Task: estimate the r²SCAN result for HfTaBC (Cmcm, orthorhombic).
Answer: E_form -0.9 eV/atom